Computed values

Compound & Symmetry & Case & Theory & Remark & Result \\
\hline
Ca1 Pt1 Sr1 Zn1 & No. 216 & - & BLYP & - & density of states within about 0.2 eV of the Fermi level 0.717 states/eV per atom; mean Fermi velocity 6.130 10⁵ m/s \\
ordered In$_{0.25}$Al$_{0.75}$P$_{0.5}$Sb$_{0.5}$ & No. 8 & (001) biaxial strain, ε = -2% & vdW-DF3-opt2 & - & computed smallest direct gap 0.952 eV \\
ordered Hf$_{0.5}$Zr$_{0.5}$O$_{2}$ & No. 113 & - & PET-OMat-S+D3(BJ) (machine-learned potential) & - & volume 13 Å³/atom \\
B3 Ru2 & No. 194 & - & LDA (VWN) & - & density of states within about 0.2 eV of the Fermi level 0.190 states/eV per atom \\
Pt2AuCu & P4mm & - & EAM (force field) & without LO-TO splitting & top optical phonon 198 cm-1 \\
CaZnAl & P4/nmm & - & MS2 & - & density of states within about 0.2 eV of the Fermi level 0.471 states/eV per atom \\
CsRb2Ir3S6 & Cm & +2% biaxial strain in the (001) plane, other dimensions held & HSE06 & - & mean distance to the nearest neighbour 2.640 Å; shortest distance from Ir to its first shell of neighbours 2.414 Å; longest distance from Ir to its first shell of neighbours 2.448 Å \\
Cu1 Rb1 Te1 & No. 187 & - & GW (G0W0@PBEsol) & - & computed smallest direct gap 1.351 eV \\